Zr2CoNiGe2 in P21/c (2 + 2 superlattice) was studied in HSE06, where its E$_{form}$ equals -0.7 eV atom⁻¹.